the Sr-Ca-Au-Bi compound SrCaAu₂Bi₂ (P3̄m1, trigonal) was studied in r²SCAN+rVV10, where its field gradient Vzz (Au) equals 29.1 ×10²¹ V/m², its field gradient's asymmetry (Au) equals 0.00, its quadrupole coupling size (Au) equals 385 MHz and its highest NQR line (Au) equals 192 MHz.

the Cr-Pt-Sn compound CrPt₉Sn₂ (P4/mmm, tetragonal) was studied in r²SCAN, where its field gradient Vzz (Cr) equals -0.79 ×10²¹ V/m², its quadrupole coupling size (Cr) equals 2.88 MHz and its highest NQR line (Cr) equals 1.44 MHz.

Within r²SCAN+rVV10, PtAuBi6 (R-3) is found to have a field gradient Vzz (Pt) of 1.64 ×10²¹ V/m², a field gradient's asymmetry (Pt) of 0.00, a field gradient Vzz (Au) of 11.7 ×10²¹ V/m², a field gradient's asymmetry (Au) of 0.00, a quadrupole coupling size (Au) of 155 MHz and a highest NQR line (Au) of 77.6 MHz.

Mg4IrPt3 (P4/mmm) was studied in r²SCAN, where its field gradient Vzz (Ir) equals 1.36 ×10²¹ V/m² and its field gradient's asymmetry (Ir) equals 0.00.